- Ta(NMe2)5 adsorbed on bare wurtzite ZnO(10-10), coverage 0.54 per nm², intact: r2SCAN+rVV10 shortest Ta-O bond length between adsorbate and surface 2.12 Å, shortest N-Zn bond length between adsorbate and surface 2.04 Å, largest change in Ta-N bond length on adsorption 0.256 Å, largest change in C-N bond length on adsorption 0.037 Å